Computed values

Calculations on Y2MgPd2 (space group P4/mbm) with DFT (PBE) yield a net spin moment of 0.00 μB/atom. Calculations on Nb$_2$CsO$_4$ (space group #25) with DFT (r2SCAN) yield a heat of formation of -2.57 eV atom⁻¹. With DFT (PBE), we obtain for OsCrSr$_2$O$_6$ (space group #87) a theoretical density of 7.08 g cm⁻³, an energy relative to the most stable decomposition products of 83 meV per atom and a cohesive energy (E$_{coh}$) of 5.56 eV atom⁻¹. Calculations on Ti$_2$ZrO$_2$ (space group #65) with r²SCAN, from the elastic constants yield a longitudinal sound velocity v$_l$ (polycrystalline average) of 7.76 km/s, a polycrystalline transverse sound velocity of 4.51 km/s and a θ$_D$ from the elastic constants C$_{ij}$ of 645 K. Calculations on Y$_2$NaC (space group #164) with DFT (r2SCAN) yield an elastic shear modulus of 17 GPa and an elastic modulus (E) of 43 GPa. Calculations on Ra$_3$SeF$_4$ (space group #166) with r²SCANh yield a calculated E$_g$ (direct) of 3.58 eV, a theoretical density of 6.64 g cm⁻³ and an energy relative to the most stable decomposition products of 21 meV per atom. Calculations on TiZnY$_2$O$_6$ (space group #11) with r²SCAN+U yield a net spin moment of 0.00 μB/atom. With DFT (r2SCAN), we obtain for NaNd2RuO6 (space group P21/c) (remark: 4f levels left out) a calculated E$_g$ (direct) of 1.56 eV. With DFT (r2SCAN), we obtain for Ag$_3$K$_2$CsP$_2$ (space group #166) a clamped-ion permittivity ε$_∞$ computed with the r2SCAN functional of 6.96. Calculations on HeAlF₃ (space group No. 221) with hybrid DFT (HSE06) yield a calculated band gap E$_g$ of 11.24 eV. With hybrid DFT (HSE06), we obtain for NaHF$_5$B (space group #2) a calculated E$_g$ (direct) of 10.37 eV. Calculations on TiLa$_2$H$_2$O$_4$ (space group #139) with DFT (r2SCAN) yield a heat of formation of -2.69 eV atom⁻¹. With DFT (r2SCAN), we obtain for Ni$_2$U (space group #194) a compression modulus of 153 GPa. Calculations on Ru$_9$Lu$_3$Ge$_2$B$_4$ (space group #191) with DFT (r2SCAN) yield a compression modulus of 219 GPa. Calculations on α-MoO$_3$ with r²SCAN+U yield a heat of formation of -1.87 eV atom⁻¹. Experimentally, it has a formation enthalpy of -180 kcal/mol. With DD-r²SCANH with spin-orbit coupling, we obtain for Hf$_2$Ba$_2$KSbO$_9$ (space group #164) a bandgap difference (lowest direct − fundamental, DD-r2SCANH) of 0.16 eV. Calculations on Mn$_3$Co$_2$F$_{10}$ (space group #12) (transition: Curie) with r²SCAN+U fit to orders yield a Curie-Weiss temperature from energy mapping of -50 K, a spin-wave bandwidth (total-energy mapping method) of 14 meV and a spin wave stiffness coefficient from exchange constants fitted to spin configurations of 38 meV Å². With DFT (PBE), we obtain for MoEuN$_3$ (space group #221) an average volume per atom of 12.6 A^3/atom. Calculations on UCrSrCsO$_6$ (space group #216) with DFT (r2SCAN) yield a net spin moment of 0.00 μB/atom. Calculations on MoSnF$_5$ (space group #15) with r²SCAN+U yield a heat of formation of -2.61 eV atom⁻¹. With DFT (r2SCAN), we obtain for TaTl$_3$Se$_6$ (space group #1) a theoretical density of 6.67 g cm⁻³, an energy relative to the most stable decomposition products of 51 meV per atom and a cohesive energy (E$_{coh}$) of 3.46 eV atom⁻¹. Calculations on NbV2O6 (space group C2/m) with DFT (r2SCAN) yield a highest magnetic moment on any atom of 1.19 Bohr magnetons, a saturation magnetization of 0.37 T, a magnitude of the spin polarization at the Fermi level of 100 % and an energy of the lowest non-ferromagnetic order relative to the ferromagnetic state of 21 meV per magnetic atom. With DFT (PBE), we obtain for LiLaGeO4 (space group I-4) an average volume per atom of 13.3 A^3/atom. Calculations on Al$_2$GaLi$_3$O$_6$ (space group #12) with DD-r²SCANH with spin-orbit coupling yield a bandgap difference (lowest direct − fundamental, DD-r2SCANH) of 0.26 eV.